Calculated properties

C10H16Cl4N6Pd (P-1) was studied in r²SCAN+rVV10, where its electron density of states mass equals 7.9 m_e, its effective density of conduction states at 300 K equals 5.6e+20 per cm³, its distance to the next conduction band equals 1.43 eV, its hole mass equals 5.3 m_e, its hole density of states mass equals 6.5 m_e and its effective density of valence states at 300 K equals 4.2e+20 per cm³. RbSrInCl6 (P-31c) was studied in r²SCAN+rVV10, where its electron density of states mass equals 0.93 m_e, its effective density of conduction states at 300 K equals 2.3e+19 per cm³, its distance to the next conduction band equals 0.11 eV, its hole mass equals 16 m_e, its hole density of states mass equals 24 m_e and its effective density of valence states at 300 K equals 2.9e+21 per cm³. Within r2SCAN meta-GGA, GeO2 (R32) is found to have an electron density of states mass of 0.48 m_e, an effective density of conduction states at 300 K of 8.4e+18 per cm³, a distance to the next conduction band of 3.35 eV, a hole mass of 2.8 m_e, a hole density of states mass of 2.7 m_e and an effective density of valence states at 300 K of 1.1e+20 per cm³. Within r²SCAN+U, MoP4O12 (C2/c) is found to have an electron density of states mass of 19 m_e, an effective density of conduction states at 300 K of 2.2e+21 per cm³, a distance to the next conduction band of its spin of 1.15 eV, a hole density of states mass of 20 m_e, an effective density of valence states at 300 K of 2.3e+21 per cm³ and a distance to the next valence band of its spin of 0.13 eV. Within r2SCAN meta-GGA, Cs2NpB2O7 (C2/c) is found to have an electron density of states mass of 11 m_e, an effective density of conduction states at 300 K of 8.9e+20 per cm³, a distance to the next conduction band of its spin of 0.00 eV, a distance to the conduction bottom of the other spin of 0.06 eV, a hole density of states mass of 25 m_e and an effective density of valence states at 300 K of 3.2e+21 per cm³. Within r²SCAN+rVV10, CuS2O5 (C2/c) is found to have an electron density of states mass of 11 m_e, an effective density of conduction states at 300 K of 9e+20 per cm³, a distance to the next conduction band of its spin of 0.00 eV, a hole mass of 2.7 m_e, a hole density of states mass of 5.6 m_e and an effective density of valence states at 300 K of 3.3e+20 per cm³. tetraarsenic pentasulfide (As4S5) (P2_1/m) was studied in r²SCAN+rVV10, where its electron density of states mass equals 0.95 m_e, its effective density of conduction states at 300 K equals 2.3e+19 per cm³, its distance to the next conduction band equals 0.17 eV, its hole mass equals 1.5 m_e, its hole density of states mass equals 2.9 m_e and its effective density of valence states at 300 K equals 1.3e+20 per cm³. Na5Co2O5 (C2/c) was studied in r²SCAN+U, where its electron density of states mass equals 14 m_e, its effective density of conduction states at 300 K equals 1.3e+21 per cm³, its distance to the next conduction band of its spin equals 0.00 eV, its hole mass equals 6.6 m_e, its hole density of states mass equals 4.7 m_e and its effective density of valence states at 300 K equals 2.6e+20 per cm³. Within r²SCAN+U, Li3Mn2O5 (P-1) is found to have an electron density of states mass of 3.7 m_e, an effective density of conduction states at 300 K of 1.8e+20 per cm³, a distance to the next conduction band of its spin of 0.10 eV, a hole mass of 13 m_e, a hole density of states mass of 9.7 m_e and an effective density of valence states at 300 K of 7.6e+20 per cm³. Pa2H4Te3 (C2/m) was studied in r2SCAN meta-GGA, where its electron density of states mass equals 17 m_e, its effective density of conduction states at 300 K equals 1.7e+21 per cm³, its distance to the next conduction band equals 0.01 eV, its hole mass equals 1.1 m_e, its hole density of states mass equals 2.9 m_e and its effective density of valence states at 300 K equals 1.2e+20 per cm³. Within r2SCAN meta-GGA, SrPdO3 (C222_1) is found to have an electron density of states mass of 2.6 m_e, an effective density of conduction states at 300 K of 1.1e+20 per cm³, a distance to the next conduction band of 0.03 eV, a hole mass of 5.6 m_e, a hole density of states mass of 9.4 m_e and an effective density of valence states at 300 K of 7.3e+20 per cm³. Within r²SCAN+rVV10, NaInSn2Br6 (P1) is found to have an electron density of states mass of 1.2 m_e, an effective density of conduction states at 300 K of 3.4e+19 per cm³, a distance to the next conduction band of 0.33 eV, a hole mass of 2.5 m_e, a hole density of states mass of 3.8 m_e and an effective density of valence states at 300 K of 1.9e+20 per cm³.